Calculated properties

r2SCAN gives Cl at the Σ13 (510)[001] STGB in fcc Cu (most open Cu substitutional site, solute coverage 1/0.98 nm⁻²) (remark: this method missed its lab check) a segregation energy from a substitutional site in bulk Cu (negative if bound) of -1.25 eV.